Computed values

- In3Sb3Se2STe6, two-dimensional crystal: r2SCAN+D4 (remark: doubtful: it includes the strain energy of another functional's geometry) mixing energy relative to isostructural InSbSeTe2 and InSbSTe2 sheets -0.692 meV per atom